harmonic transition-state theory on RPBE//rev-vdW-DF2 run on reaction Rh(acac)(cod)* → Rh(CH3C(O)CHC(CH2)O)(cod)* + H* on Rh(211) precovered with 5.6 CH3 per nm², 1.78 nm² cell, acac: acetylacetonate, cod: 1,5-cyclooctadiene (remark: may be too fast, as any rise to the separated fragments isn't counted; the reactant is unbound in this method, so this means little) finished: log10(k_1/s⁻¹), forward step, T = 200 °C = 8.4, log10(k_1/s⁻¹), forward step, T = 300 °C = 9.1, log10(k_1/s⁻¹), forward step, T = 400 °C = 9.6